PET-OMat-S (machine-learned potential) predicts that La3Cu3Sb4 (space group I-43d) (+1.5% biaxial strain in the (110) plane) has a strain energy per atom of 4.627 meV atom⁻¹ and a mean in-plane stress (negative in compression) of 1.994 GPa.

PET-OMat-S+D3(BJ) (machine-learned potential) gives delafossite CuInO2 (space group R-3m, no. 166) (+2.25% [0001]/[11-20] shear strain) a strain energy per atom of 0.463 meV atom⁻¹ and a shear stress of 0.510 GPa.

PET-OMat-S (machine-learned potential) predicts that ordered Ba0.2Ca0.8Te0.6Se0.4 (space group Cm, no. 8) (biaxially strained by +1.2% in the (010) plane) has a strain energy per atom of 2.019 meV atom⁻¹ and a mean in-plane stress (negative in compression) of 0.829 GPa.

PET-MAD-S 1.6 (machine-learned potential) predicts that InSb (space group Pmna, no. 53) ([001] axis strained uniaxially by +3%) has a strain energy per atom of 3.889 meV atom⁻¹ and a uniaxial stress (+ tensile, − compressive) of 1.362 GPa.

PET-OMat-S (machine-learned potential) gives rhombohedral CoLaO3 (biaxially strained by -1% in the (0001) plane) a strain energy per atom of 1.601 meV atom⁻¹ and a mean in-plane stress (negative in compression) of -2.328 GPa.

revTPSS gives MoNb3Ru2 (space group P4/mmm, no. 123) ([001] axis strained uniaxially by -1.5%) a strain energy per atom of 3.733 meV atom⁻¹ and a uniaxial stress (+ tensile, − compressive) of -4.623 GPa.

rigid-ion Morse (force field) gives cubic SrTiO3 (space group Pm-3m) (+1.5% shear strain between [001] and [110]) a strain energy per atom of 1.067 meV atom⁻¹ and a shear stress of 1.889 GPa.

PET-OMAD-S (machine-learned potential) gives BGa2Mn2Y2 (space group C2/m, no. 12) (biaxially strained by -1% in the (100) plane) a strain energy per atom of 2.106 meV atom⁻¹ and a mean in-plane stress (negative in compression) of -1.986 GPa.